{"formula": "tetragonal Th2Au2Cd", "sg": "P4/mbm, tetragonal", "xc": "r2SCAN", "crystal density [g/cm^3]": 12.62, "energy above the convex hull of competing phases [meV/atom]": -21, "atomization energy per atom [eV atom⁻¹]": 4.58, "total density of states (TDOS) at E_F [per eV per atom]": 0.66}
{"formula": "orthorhombic ZnSnAsP", "sg": "I212121, orthorhombic", "xc": "r2SCAN+rVV10", "crystal density [g/cm^3]": 5.10, "energy above the convex hull of competing phases [meV/atom]": 4, "atomization energy per atom [eV atom⁻¹]": 3.18}
{"formula": "tetragonal Cr3Al", "sg": "P4/mmm, tetragonal", "xc": "r2SCAN", "crystal density [g/cm^3]": 5.69, "atomization energy per atom [eV atom⁻¹]": 3.60, "total density of states (TDOS) at E_F [per eV per atom]": 0.20}
{"formula": "orthorhombic ordered Ta1.75Nb0.25W", "sg": "Immm, orthorhombic", "xc": "r2SCAN+rVV10", "crystal density [g/cm^3]": 17.02, "energy above the convex hull of competing phases [meV/atom]": 16, "atomization energy per atom [eV atom⁻¹]": 8.29, "total density of states (TDOS) at E_F [per eV per atom]": 0.90}
{"formula": "CaHf15Ge16", "sg": "Cm", "xc": "r2SCAN", "crystal density [g/cm^3]": 10.93, "energy above the convex hull of competing phases [meV/atom]": 35, "atomization energy per atom [eV atom⁻¹]": 5.65, "total density of states (TDOS) at E_F [per eV per atom]": 0.31}
{"formula": "IrGe", "sg": "Pnma", "xc": "r2SCAN", "crystal density [g/cm^3]": 14.05, "energy above the convex hull of competing phases [meV/atom]": -16, "atomization energy per atom [eV atom⁻¹]": 5.82, "total density of states (TDOS) at E_F [per eV per atom]": 0.52}
{"formula": "orthorhombic Tb4ZnSi3", "sg": "Pmc21, orthorhombic", "case": "without spin polarization", "xc": "r2SCAN", "crystal density [g/cm^3]": 7.27, "total density of states (TDOS) at E_F [per eV per atom]": 0.661}
{"formula": "MnTi4S8", "sg": "P-3m1", "xc": "r2SCAN+rVV10", "crystal density [g/cm^3]": 3.51, "energy above the convex hull of competing phases [meV/atom]": 73, "atomization energy per atom [eV atom⁻¹]": 5.13, "total density of states (TDOS) at E_F [per eV per atom]": 0.26}
{"formula": "tetragonal RuBe4Cd3Sn8P16", "sg": "I-4, tetragonal", "xc": "r2SCAN", "crystal density [g/cm^3]": 4.50, "energy above the convex hull of competing phases [meV/atom]": 104, "atomization energy per atom [eV atom⁻¹]": 3.46, "total density of states (TDOS) at E_F [per eV per atom]": 0.16}
{"formula": "orthorhombic MgCuAl3", "sg": "Pnma, orthorhombic", "xc": "r2SCAN+rVV10", "crystal density [g/cm^3]": 3.36, "energy above the convex hull of competing phases [meV/atom]": 42, "atomization energy per atom [eV atom⁻¹]": 3.54, "total density of states (TDOS) at E_F [per eV per atom]": 0.26}
{"formula": "Ta2Cr3Si", "sg": "P63/mmc", "xc": "optB88-vdW", "crystal density [g/cm^3]": 11.00, "energy above the convex hull of competing phases [meV/atom]": -64, "total density of states (TDOS) at E_F [per eV per atom]": 0.41}
{"formula": "3R-MoSe2", "sg": "R3m", "experiment": "MoSe2 (P63/mmc): density = 6.9 g/cm³, cohesive energy = 4.55 eV per atom (heats of formation)", "xc": "r2SCAN", "crystal density [g/cm^3]": 6.46, "energy above the convex hull of competing phases [meV/atom]": -241, "atomization energy per atom [eV atom⁻¹]": 4.31}
{"formula": "tetragonal Gd10S19", "sg": "P42/n, tetragonal", "xc": "r2SCAN", "crystal density [g/cm^3]": 5.95, "energy above the convex hull of competing phases [meV/atom]": -8, "atomization energy per atom [eV atom⁻¹]": 5.37}
{"formula": "monoclinic Ta2Te", "sg": "P21/m, monoclinic", "xc": "r2SCAN", "crystal density [g/cm^3]": 13.19, "energy above the convex hull of competing phases [meV/atom]": 276, "atomization energy per atom [eV atom⁻¹]": 6.06, "total density of states (TDOS) at E_F [per eV per atom]": 0.62}
{"formula": "rhombohedral NaYSe2", "sg": "R-3m, rhombohedral", "xc": "r2SCAN+rVV10", "crystal density [g/cm^3]": 4.46, "energy above the convex hull of competing phases [meV/atom]": -156, "atomization energy per atom [eV atom⁻¹]": 4.72}
{"formula": "monoclinic SrPt4P6", "sg": "C2/c, monoclinic", "xc": "r2SCAN", "crystal density [g/cm^3]": 9.15, "energy above the convex hull of competing phases [meV/atom]": -25, "atomization energy per atom [eV atom⁻¹]": 5.01}
{"formula": "Ta6NbW3", "sg": "P4/mmm", "xc": "r2SCAN", "crystal density [g/cm^3]": 16.63, "energy above the convex hull of competing phases [meV/atom]": 14, "atomization energy per atom [eV atom⁻¹]": 7.86, "total density of states (TDOS) at E_F [per eV per atom]": 0.97}
{"formula": "tetragonal Zr2CuAl5", "sg": "I4/mmm, tetragonal", "xc": "r2SCAN", "crystal density [g/cm^3]": 4.77, "energy above the convex hull of competing phases [meV/atom]": 19, "atomization energy per atom [eV atom⁻¹]": 4.66, "total density of states (TDOS) at E_F [per eV per atom]": 0.26}
{"formula": "tetragonal Y3HfGa12", "sg": "P4/mmm, tetragonal", "xc": "r2SCAN", "crystal density [g/cm^3]": 7.18, "energy above the convex hull of competing phases [meV/atom]": 48, "atomization energy per atom [eV atom⁻¹]": 3.80, "total density of states (TDOS) at E_F [per eV per atom]": 0.36}
{"formula": "rhombohedral Sc4N3", "sg": "R-3m, rhombohedral", "xc": "r2SCAN", "crystal density [g/cm^3]": 3.94, "energy above the convex hull of competing phases [meV/atom]": 12, "atomization energy per atom [eV atom⁻¹]": 6.23, "total density of states (TDOS) at E_F [per eV per atom]": 0.25}
{"formula": "triclinic Fe7Si4O16", "sg": "P1, triclinic", "xc": "r2SCAN+U", "crystal density [g/cm^3]": 4.20, "energy above the convex hull of competing phases [meV/atom]": 38}
{"formula": "rhombohedral UCo5", "sg": "R-3m, rhombohedral", "case": "without spin polarization", "xc": "r2SCAN", "crystal density [g/cm^3]": 12.11, "atomization energy per atom [eV atom⁻¹]": 4.61, "total density of states (TDOS) at E_F [per eV per atom]": 1.57}
{"formula": "Ti2ZnN MAX phase", "xc": "PBEsol", "crystal density [g/cm^3]": 5.70, "energy above the convex hull of competing phases [meV/atom]": 42, "total density of states (TDOS) at E_F [per eV per atom]": 0.52}
{"formula": "rhombohedral Sb2S3", "sg": "R-3m, rhombohedral", "experiment": "Sb2S3 (black, Pnma): density = 4.64 g/cm³ (298 K)", "xc": "r2SCAN+D4", "crystal density [g/cm^3]": 4.60, "energy above the convex hull of competing phases [meV/atom]": 77}
{"formula": "Sillén-type BaBiO2Br", "sg": "Cmcm", "xc": "r2SCAN", "crystal density [g/cm^3]": 6.51, "energy above the convex hull of competing phases [meV/atom]": -70, "atomization energy per atom [eV atom⁻¹]": 4.41}
{"formula": "CaZn", "sg": "Pm-3m", "experiment": "CaZn (CrB type, Cmcm): density = 3.23 g/cm³ (X-ray density, X-ray diffraction)", "xc": "r2SCAN+rVV10", "crystal density [g/cm^3]": 3.65, "atomization energy per atom [eV atom⁻¹]": 2.17, "total density of states (TDOS) at E_F [per eV per atom]": 0.595}
{"formula": "Ca2Sn3O8", "sg": "C2/m", "xc": "r2SCAN", "crystal density [g/cm^3]": 5.20, "energy above the convex hull of competing phases [meV/atom]": 17, "atomization energy per atom [eV atom⁻¹]": 5.16}
{"formula": "monoclinic KVOF4", "sg": "P21/c, monoclinic", "xc": "r2SCAN", "crystal density [g/cm^3]": 3.00, "energy above the convex hull of competing phases [meV/atom]": -65, "atomization energy per atom [eV atom⁻¹]": 4.74}
{"formula": "rhombohedral ordered CdTe0.2S0.8", "sg": "R3m, rhombohedral", "xc": "r2SCAN+rVV10", "crystal density [g/cm^3]": 5.08, "energy above the convex hull of competing phases [meV/atom]": 33, "atomization energy per atom [eV atom⁻¹]": 2.84}
{"formula": "monoclinic ordered Sr0.125Ca0.875VO2", "sg": "C2, monoclinic", "xc": "r2SCAN", "crystal density [g/cm^3]": 4.60, "energy above the convex hull of competing phases [meV/atom]": 58, "atomization energy per atom [eV atom⁻¹]": 5.78}
{"formula": "triclinic ordered LaSe1.75S0.25", "sg": "P1, triclinic", "xc": "r2SCAN+rVV10", "crystal density [g/cm^3]": 6.18, "energy above the convex hull of competing phases [meV/atom]": 4, "atomization energy per atom [eV atom⁻¹]": 5.30}
{"formula": "tetragonal Sc2NiAg", "sg": "P4/mmm, tetragonal", "xc": "r2SCAN", "crystal density [g/cm^3]": 6.01, "energy above the convex hull of competing phases [meV/atom]": 2, "atomization energy per atom [eV atom⁻¹]": 4.26, "total density of states (TDOS) at E_F [per eV per atom]": 0.72}